DFT results

Formula & Space group & System & Method & Remark & Result & lab value \\
\hline
TaCuAl10 & R-3 & - & rSCAN & - & density of states within about 0.4 eV of the Fermi level 0.397 states/eV per atom & - \\
Bi2Ga3InN6 & P31m & - & r2SCAN+rVV10 & - & density of states within about 0.4 eV of the Fermi level 0.056 states/eV per atom & - \\
Sr3P2As4Cl4 & P3m1 & - & optB88-vdW & doubtful & density of states within about 0.4 eV of the Fermi level 0.438 states/eV per atom & - \\
Fe7NiPt8 & Cmmm & 8 GPa & DFT (PBEsol) & - & density of states within about 0.4 eV of the Fermi level 0.885 states/eV per atom; spin polarisation near the Fermi level -26.80 %; largest spin moment on one atom 2.842 μB & - \\
C2HfTa & C2/m & C2/m ordering & DFT (PBE) & - & density of states within about 0.4 eV of the Fermi level 0.264 states/eV per atom; energy relative to the Cm order 3.372 meV/atom & - \\
InLi3O2 & Cmme & - & DFT (PBE) & - & density of states within about 0.4 eV of the Fermi level 0.140 states/eV per atom & - \\
LaP12Ru4 & Im-3 & - & rSCAN & doubtful & density of states within about 0.4 eV of the Fermi level 0.170 states/eV per atom & - \\
HfNbO8Ti2 & Cmm2 & - & SCAN & doubtful: the average over energy may be far from the value at the Fermi level itself, and can even change the other way & density of states within about 0.4 eV of the Fermi level 0.296 states/eV per atom; spin polarisation near the Fermi level 68.49 % & - \\
Zr3VN4 & Pm-3m & -0.5% biaxial strain in the (001) plane & DFT (PBE) & - & density of states within about 0.4 eV of the Fermi level 0.286 states/eV per atom; largest spin moment on one atom 1.655 μB; energy relative to the unstrained cell 1.122 meV/atom; mean in-plane stress, positive in tension -3.029 GPa & - \\
TaTi3Se8 & P-3m1 & +2.4% biaxial strain in the (0001) plane & DFT (PBE) & - & density of states within about 0.4 eV of the Fermi level 0.389 states/eV per atom & - \\
CMoN5Nb5 & P3m1 & 8 GPa & WC & - & density of states within about 0.4 eV of the Fermi level 0.486 states/eV per atom & - \\
HfWSn2O8 & Pmmm & - & SCAN & - & density of states within about 0.4 eV of the Fermi level 0.273 states/eV per atom & - \\
Mo7N8V & P3m1 & - & WC & - & density of states within about 0.4 eV of the Fermi level 0.441 states/eV per atom & - \\
NbSi8Ta2Ti & C222 & - & r2SCAN meta-GGA & - & density of states within about 0.4 eV of the Fermi level 0.295 states/eV per atom & - \\
C2N5Ti6V & R3m & - & LAK & - & density of states within about 0.4 eV of the Fermi level 0.391 states/eV per atom & - \\
manganese bismuth & Cmcm & - & DFT (PBEsol) & - & density of states within about 0.4 eV of the Fermi level 0.580 states/eV per atom; spin polarisation near the Fermi level -12.85 %; largest spin moment on one atom 3.388 μB & MnBi (low-temperature phase (LTP), P63/mmc): ordered moment 3.8 μB (for Mn, low temperature, approximate, neutron scattering) \\
Mo2Se8SnTa & P-6m2 & - & rVV10 & - & density of states within about 0.4 eV of the Fermi level 0.377 states/eV per atom & - \\
Ag2S6TeV3 & P-62m & - & WC & - & density of states within about 0.4 eV of the Fermi level 0.457 states/eV per atom & - \\
orthorhombic nickel monosilicide & Pnma & - & PW91 & - & density of states within about 0.4 eV of the Fermi level 0.291 states/eV per atom & - \\
Ta3AlC2 & P63/mmc & +3% uniaxial strain along [0001] & DFT (PBE) & - & density of states within about 0.4 eV of the Fermi level 0.174 states/eV per atom & - \\
Mo2NbS8W & Imm2 & -0.5% isotropic strain within the (010) plane & r2SCAN+SOC & - & density of states within about 0.4 eV of the Fermi level 0.210 states/eV per atom & - \\
Bi2CoO6 & P42/mnm & lattice parameters set to CoSb2O6 values & DFT (PBEsol) & - & density of states within about 0.4 eV of the Fermi level 0.339 states/eV per atom & - \\
BrNTa & P3m1 & 1.5 GPa & DFT-LDA & - & density of states within about 0.4 eV of the Fermi level 0.415 states/eV per atom & - \\
W3MoSe3Te5 & Pm & +0.8% uniaxial strain along [010] & DFT-LDA & - & density of states within about 0.4 eV of the Fermi level 0.292 states/eV per atom & - \\
BaCo2AsPO8 & R3 & -3% biaxial strain in the (0001) plane & DFT (PBE) & doubtful & density of states within about 0.4 eV of the Fermi level 0.293 states/eV per atom; spin polarisation near the Fermi level -99.18 % & - \\
Ru2Zn3 & P4132 & - & DFT-LDA & - & density of states within about 0.4 eV of the Fermi level 0.481 states/eV per atom & - \\
N2TiZr & C2/m & -1.5% uniaxial deformation along [001] & r2SCAN meta-GGA & - & density of states within about 0.4 eV of the Fermi level 0.381 states/eV per atom; energy relative to the unstrained cell 3.059 meV/atom; uniaxial stress, positive in tension -5.964 GPa & - \\
Hf3N6Ti2W & C2/m & - & DFT-LDA & - & density of states within about 0.4 eV of the Fermi level 0.424 states/eV per atom & - \\
Al6Ni2Ti3W & P2/m & - & DFT (PBEsol) & - & density of states within about 0.4 eV of the Fermi level 0.595 states/eV per atom & - \\
HfNb3O8 & Immm & - & rSCAN & - & density of states within about 0.4 eV of the Fermi level 0.439 states/eV per atom & - \\
CoPd & P4/mmm & without spin polarization & DFT (PBEsol) & - & density of states within about 0.4 eV of the Fermi level 2.466 states/eV per atom & - \\
HfNbSi8Ti2 & Amm2 & - & r2SCAN meta-GGA & - & density of states within about 0.4 eV of the Fermi level 0.307 states/eV per atom & - \\